First-principles data

Q: What does r2SCAN+D3(BJ) give for SiI3At in Pmn21 (at 4 GPa)?
A: The hole effective mass m_h* harmonically averaged over directions is 0.677 m_0.

Q: What does DFT (PBEsol) give for LiHg2TlS4 in I-42m?
A: The atomic volume is 24.4 Å3/atom.

Task: estimate the rev-vdW-DF2 result for HgP2 in P63/mmc (remark: without LO-TO splitting).
Answer: highest optical phonon frequency at Γ 518 cm^-1

Task: estimate the AM05 result for Hf4CoSe8 in C2/m.
Answer: D(E) averaged from about 0.4 eV below to about 0.4 eV above E_F 0.412 states/eV per atom, spin polarization P close to the Fermi level -39.76 % and largest single-site spin moment (m_max) 1.626 Bohr magnetons